| formula | space group | system | method | remark | electron affinity (EA) [eV] | expt. |
|---|---|---|---|---|---|---|
| CdCl2 | #166 | two-dimensional crystal, 5-layer slab | rev-vdW-DF2 | - | 4.67 | - |
| CaPb2Te3 | - | (010) slab, thickness of about 10 Å, with substitution of the outermost Ca by Zn | GGA-PBEsol | - | 4.55 | - |
| BiSb3S3Te3 | - | two-dimensional crystal | GGA-PBEsol | - | 4.62 | - |
| YHBrI | P-3m1 | sheet, 3 layers | r2SCAN+D3(BJ) | doubtful | 2.67 | - |
| Sn2GeS2Se4 | - | two-dimensional crystal | r2SCAN+D3(BJ) | - | 5.43 | - |
| (11-20)-oriented MgCdSeTe surface | #160 | 8.8 Å thick layer | GGA-PBEsol | - | 3.76 | - |
| (10-10)-oriented SiSn surface | #164 | film thickness: 14.7 Å, termination: H | r²SCAN | - | 3.73 | - |
| (11-20)-oriented Ga3N2P surface | #156 | 8.5 Å thick layer | r2SCAN+D3(BJ)-ATM | - | 4.28 | - |
| Bi2Sb2S3Te3 | - | neutral S-site vacancy (V_S) (next to 1 Bi and 2 Sb) in a sheet, 20 atoms per supercell | r²SCAN | - | 4.43 | - |
| (001)-oriented Mn2CuAs2O8 surface | #2 | 6.2 Å thick layer | GGA-PBEsol | - | 5.68 | - |
| (100)-oriented SrO3 surface | #41 | 11.7 Å thick layer | GGA-PBEsol | - | 1.84 | - |
| (11-20)-oriented CuH surface | #186 | 8.5 Å thick layer | GGA-PBEsol | - | 3.82 | - |
| (010)-oriented LaCu2F6 surface | #12 | 8.1 Å thick layer | HSE | - | 4.61 | - |
| (010)-oriented Ag4SiSe4 surface | #8 | 8.8 Å thick layer | vdW-DF-cx | - | 5.21 | - |
| (101)-oriented K2OsO2Cl4 surface | #139 | 21.7 Å thick layer | HISS | - | 3.73 | - |
| (110)-oriented Ba2AuP surface | #225 | 11.0 Å thick layer | HSE03 | - | 2.25 | - |
| (100)-oriented HfGeO4 surface | #113 | 4.6 Å thick layer | WC | - | 4.85 | - |
| (110)-oriented rock salt LiI surface | - | 4.2 Å thick layer | LDA | - | 2.48 | LiI (Fm-3m): electron affinity = 1.4 eV |
| (010)-oriented Rb2TiBr4I2 surface | #12 | 11.2 Å thick layer | GGA-PBEsol | - | 4.81 | - |
| (010)-oriented Pb3S2Se surface | #15 | 19.0 Å thick layer | r²SCAN | - | 4.04 | - |
| AsSBr | #11 | two-dimensional crystal, 1 ML | r2SCAN+D3(BJ) | - | 4.73 | - |
| (110)-oriented Ca2Hf3O8 surface | #12 | 5.5 Å thick layer | LDA | - | 2.53 | - |
| (100)-oriented BaCaZnP2 surface | #36 | 6.3 Å thick layer | HSE12s+SOC | - | 2.61 | - |
| (010)-oriented LiMgCl2Br surface | #11 | 5.6 Å thick layer | GGA-PBEsol | - | 2.56 | - |
| (11-20)-oriented Mg2SeTe surface | #156 | 13.2 Å thick layer | LDA | - | 3.92 | - |
| (010)-oriented Ga4BNP4 surface | #8 | 7.2 Å thick layer | r2SCAN+D3(BJ)-ATM | - | 4.04 | - |
| (10-10)-oriented SrSn2Se3 surface | #164 | 7.4 Å thick layer | WC | - | 4.44 | - |
| (010)-oriented Al2O3 surface | #14 | 12.0 Å thick layer | GGA-PBEsol | - | 4.10 | Al2O3 (amorphous): electron affinity = 3 eV |
| (100)-oriented Ga2AsSb surface | #31 | 8.3 Å thick layer | r²SCAN | - | 3.89 | - |
| (311)-oriented cubic CaF2 surface | - | 9.8 Å thick layer | GGA-PBEsol | - | 1.46 | - |
| Hf3Zr2Se10 | #12 | two-dimensional crystal, 2-layer slab | HSE06+D3 | - | 4.95 | - |
| (010)-oriented Hg2ZnS3 surface | #36 | 3.5 Å thick layer | GGA-PBEsol | - | 4.16 | - |